otherwise H-covered Si(001)-2×1, band of the rock of SiH3 bonded to Ge (2 modes per cell) at the reacting site after the step SiH3Cl(g) → SiH3* + Cl* (at the two atoms of one dimer (bare Ge and bare Ge)), 2.4 nm² cell; PBEsol (remark: not checked against measurements; the product may have lower forms); IIR per cell (E ⊥ surface): 0.9 km/mol
the reaction CH2C* → CH2* + C* on Si-terminated HfSi(210) (axes b < c < a); rev-vdW-DF2 (remark: not checked against measurements; the surface itself rearranges); energy of reaction with all species adsorbed separately: 0.77 eV